Simulation summary

| compound | symmetry | system | functional | remark | workfunction [eV] |
|---|---|---|---|---|---|
| AuBaCoP(100) surface | P4/nmm, tetragonal | film thickness 7.6 Å | BEEF-vdW | - | 3.48 |
| Ag3Al | - | (11-20)-cut slab, ~9 Å thick | DFT-HSE06 | doubtful | 4.22 |
| Hf2SiZn(010) surface | P21/m, monoclinic | film thickness 9.2 Å | BEEF-vdW | - | 4.17 |
| Al2Rh(10-10) surface | P-62m, hexagonal | film thickness 18.4 Å | DFT (LDA) | - | 4.79 |
| Au3Yb(100) surface | Pmmn, orthorhombic | film thickness 4.9 Å | DFT-HSE06 | doubtful | 4.30 |
| Nb8Pd | - | (001)-cut slab, slab thickness ca. 14 Å, Miller indices {110} referred to the underlying cubic lattice | HISS+SOC | - | 4.67 |
| HfS2Te2Zr | - | V_Te⁰ center (next to 2 Hf and 1 Zr) in a sheet, calculated in a cell of 36 atoms | DFT-r2SCAN | - | 4.78 |
| CuPt2Y(100) surface | I4/mmm, tetragonal | film thickness 6.1 Å | HSE03 | - | 3.72 |
| gamma-HZr(101) surface | - | film thickness 5.4 Å | DFT-PBEsol | - | 3.96 |
| FeO6Pd2 | - | two-dimensional crystal | DFT-r2SCAN | - | 7.22 |
| Ti3MoAl2 | P-3m1 | (10-10) surface, 7.7 Å film | DFT-r2SCAN | - | 3.97 |
| rock-salt NNp(001) surface | - | film thickness 19.2 Å | DFT (LDA) | - | 2.84 |
| As2CrLa(11-20) surface | R-3m, rhombohedral | film thickness 8.0 Å | DFT-r2SCAN | - | 3.70 |
| Au2RhSr8(110) surface | C2/m, monoclinic | film thickness 7.6 Å | DFT-HSE06 | - | 2.59 |
| Ir4Nb5Rh(101) surface | P4/mmm, tetragonal | film thickness 11.2 Å | DFT-PBEsol | - | 4.27 |
| CeOBiS2 | P4/nmm | (100) surface, 4.0 Å film | DFT-PBEsol | - | 3.84 |
| AsClCu2(11-20) surface | P3m1, trigonal | film thickness 10.0 Å | BLYP | - | 4.90 |
| TiNb2CN2 | I4/mmm | (110) surface, 4.3 Å film | HISS | - | 2.76 |
| InRu4Sc5(110) surface | P4/mmm, tetragonal | film thickness 6.8 Å | DFT-r2SCAN | - | 4.19 |
| Hf2ZrNbN4 | R-3m | (11-20) surface, 4.7 Å film | MS-B86bl | - | 3.31 |
| MgNi4Sc5(110) surface | P4/mmm, tetragonal | film thickness 8.9 Å | DFT-PBEsol | - | 3.48 |
| Br2Cr(001) surface | P42/mnm, tetragonal | film thickness 9.4 Å | vdW-DF2 | - | 5.25 |
| BiCo2O6(11-20) surface | P-31m, trigonal | film thickness 9.7 Å | DFT-PBEsol | - | 6.26 |
| Ga2Pd2YZn(11-20) surface | P-3m1, trigonal | film thickness 8.5 Å | DFT-r2SCAN | - | 4.28 |